Simulation summary

We ran optB88-vdW//r²SCAN+rVV10 on the reaction Ru(EtCp)2 → C14H17Ru* + H* (by C-H scission; Ru(EtCp)2 = bis(ethylcyclopentadienyl)ruthenium) at a full inhibitor layer of (dimethylamino)trimethylsilane (bound by SiMe3(NMe2) → SiC4H12N* + CH3*; 1.1 per nm²) on bare WC(0001), W termination (0.88 nm² cell) (remark: not checked against measurements) and found that its reaction energy before product desorption, relative to the separated reactants is -1.28 eV. When H2 adsorbed on a full inhibitor layer of trimethoxy(propyl)silane (bound by Si(nPr)(OMe)3 → SiC6H15O3* + ½ H2; 1.8 per nm²) on clean Pt(111) surface (1.67 nm² cell, gas at 10 Pa) is calculated with transition-state theory on optB88-vdW//r²SCAN+rVV10 (remark: r2SCAN+rVV10 missed its lab check on layers' densities and losses), the log10 of the equilibrium fractional coverage by the intact molecule at 250 °C, ignoring reactions is -8.2. When the reaction Co(iPr-amd)2 → C16H33CoN4* + H* (by C-H scission; Co(iPr-amd)2 = bis(N,N'-diisopropylacetamidinato)cobalt) on clean Cu(111) surface (1.48 nm² cell) is calculated with rev-vdW-DF2//r²SCAN+rVV10 (remark: r2SCAN+rVV10 missed its lab check on barriers; a lower, reacted state exists; the adsorbed molecule has a nearly broken bond), the activation barrier from the adsorbed state is 0.91 eV. We ran transition-state theory on rev-vdW-DF2//r²SCAN+rVV10 on the reaction MoCl5 → MoCl4* + Cl* on Ru(0001)-(2×2)-O (0.25 ML, hcp sites) (1.01 nm² cell, gas at 10 Pa) (remark: this method missed its lab check on sticking probabilities) and found that its Arrhenius activation energy of the reaction from the adsorbed state at 250 °C is 0.09 eV, its log10 of the forward rate constant from the adsorbed state (s⁻¹) at 250 °C is 11.7, its log10 of the back-reaction rate constant in s⁻¹ at 250 °C is 7.5 and its decadic logarithm of the reaction probability per incident molecule at 250 °C is 0.0. When the reaction Mo(PhEt)2 → Mo(PhEt)* + PhEt (Mo(PhEt)2 = bis(ethylbenzene)molybdenum) on amorphous Al2O3 with no terminating surface groups (1.11 nm² cell) is calculated with HSE06-D3(BJ)//r²SCAN+rVV10 (remark: r2SCAN+rVV10 missed its lab check on barriers; a lower path may exist; from a constrained structure, not a true saddle; one patch of a glass that a learned potential made), the apparent barrier (transition state vs. separated reactants) is -0.67 eV. We ran r²SCAN+rVV10 on the reaction N-H* + Hf(NMe2)4 → N-Hf(NMe2)3* + HNMe2 (Hf(NMe2)4 = tetrakis(dimethylamido)hafnium) at a full inhibitor layer of 1,2-ethanedithiol (bound by ethanedithiol + NH2* → C2H5S2* + NH3; 3.4 per nm²) on amorphous Si3N4 with 4.3 NH2 and 4.3 NH per nm² (1.16 nm² cell) (remark: not checked against measurements; an unconfirmed saddle; its edge-sharing tetrahedra may be unusually reactive; one patch of a glass that a learned potential made; the reference layer relaxed to a lower form; the slab has a lower form) and found that its apparent barrier (transition state vs. separated reactants) is 1.28 eV, its activation barrier from the adsorbed state is 2.10 eV and its shift of the transition-state energy by the inhibitor, inhibited less uninhibited surface, each at its best site is 2.19 eV. When the reaction Ru(chd)(CO)2* + H2 → Ru(chd)(CO)2(H2) (which leaves the surface) on hydroxylated monoclinic ZrO2(-111), with 4.5 bridging OH per nm², carrying the product of Ru(chd)(CO)3 → Ru(chd)(CO)2* + CO (1.33 nm² cell) is calculated with rev-vdW-DF2//r²SCAN+rVV10 (remark: not checked against measurements), the activation barrier from the adsorbed state is 0.74 eV, the apparent barrier (transition state vs. separated reactants) is 0.64 eV, the reaction energy before product desorption, relative to the separated reactants is 0.18 eV, the reaction energy from the separated reactants to the separated products is 0.73 eV and the desorption energy of the gaseous by-product is 0.55 eV. We ran transition-state theory on rev-vdW-DF2//r²SCAN+rVV10 on the reaction MoCl5 → MoCl5* (between the inhibitors) at a full inhibitor layer of butanal (bound by butanal → C4H7O* + ½ H2; 6.1 per nm²), less one molecule per cell, on clean Co(0001) surface (1.47 nm² cell, gas at 10 Pa) (remark: not checked against measurements; from a constrained structure, not a true saddle; the adsorbed precursor is ionized, so this holds only at about one per cell; the inhibitors move aside, over an unknown barrier; the product can fall back, so it assumes a further step that takes 1 s; the reference layer relaxed to a lower form; the top may be a constrained point on the way into the layer; with estimated vibrations) and found that its base-10 logarithm of the per-site net rate in s⁻¹ at 250 °C, assuming no competing reactions is -5.7, its base-10 logarithm of the per-site net rate in s⁻¹ at 400 °C, assuming no competing reactions is -7.6 and its base-10 logarithm of the per-site net rate in s⁻¹ at 550 °C, assuming no competing reactions is -8.7.